First-principles data

a-InGaZnO$_{4}$, reaction Ga-O + HF → Ga-F + H-O of one molecule with one Ga-O bond, at one 1.92 Å bond picked as typical, with the attacked Ga bonded to 5 O, and the leaving O to 1 Ga, 2 Zn and 1 In at angles of 102°, 105° and 109° to the bond, in the product by r2SCAN+rVV10 (remark: a learned potential made the glass; other bonds change too; the molecule falls apart with no barrier; the attacked bond doesn't fully break) -> distance from the attacked Ga to the leaving O 1.93 Å, distance from the attacked Ga to the molecule's F 1.94 Å, distance from the molecule's F to the transferred H 2.55 Å, distance from the leaving O to the transferred H 1.00 Å